ScMg2In (Amm2) | r2SCAN | mean Bader basin volume (Sc): 15.1 Å³ | mean Bader basin volume (Mg): 15.0 Å³ | mean Bader basin volume (In): 44.1 Å³
Sr2Pd6In (C2/m) | r2SCAN | mean Bader charge (Sr): 1.37 e | mean Bader charge (Pd): -0.52 e | mean Bader charge (In): 0.40 e
K5TlF8 (I-4, no. 82) | HSE06 | computed band gap: 5.08 eV
Cu2NiAl (Pmmn, no. 59) | r2SCAN | volume: 11.6 Å³ per atom